Computed values

Ca$_2$CdPBi [Cmc2$_1$, No. 36]
functional: PBEsol
strong-absorption onset (α = 10 μm⁻¹): 1.639 eV
reflectivity R(λ = 589 nm): 46.51 %
refractive index n (λ = 589 nm): 4.880
imaginary refractive index (589 nm): 1.384
refractive index n (λ = 193 nm): 0.950
imaginary refractive index (193 nm): 1.843

GaS [R-3m], +1.2% uniaxial strain along [11-20]
functional: HSE06+D3
electron effective mass: 0.50 mₑ

intermetallic La$_2$Pt$_3$Pd$_4$ [Fmmm, No. 69]
functional: HSE06
near-Fermi-level density of states (DOS, window half-width ≈ 0.2 eV): 0.311 states/eV per atom

BaCuZn3 [Pm-3m], on the lattice of BaPtZn3
functional: PBEsol
bulk modulus K: 36 GPa

ZnNi5 [Cmmm]
functional: MS-B86bl
net magnetic moment μ: 0.4 μ_B/atom

C$_{30}$H$_{18}$ [P2$_1$/c, No. 14]
functional: PBE0-1/3
calculated energy band gap: 4.5 eV

rhenium hexachloride [P$\bar{3}$1m, No. 162], under biaxial strain of +2% in the (0001) plane
functional: rev-vdW-DF2
volume per atom: 24 Å3/atom

InSbSeTe2 [R3m]
functional: r2SCAN+D3(BJ)
volume per atom: 30 Å3/atom

Ag6Cu [C2/m], +1.8% shear strain between [100] and [010]
functional: PBEsol
remark: doubtful
near-Fermi-level density of states (DOS, window half-width ≈ 0.2 eV): 0.247 states/eV per atom

intermetallic Cu$_3$Bi [P6$_3$/mmc, No. 194]
functional: PET-OMAD-S (machine-learned potential)
frequency of the lowest Γ-point optical mode (negative values denote imaginary frequencies): 49.45 cm-1

PbTeWO$_6$ [P3, No. 143]
functional: PET-OMat-S (machine-learned potential)
bulk modulus K: 43 GPa

MoZr$_2$SiC$_4$ [P3m1, No. 156]
functional: r2SCAN
volume per atom: 14 Å3/atom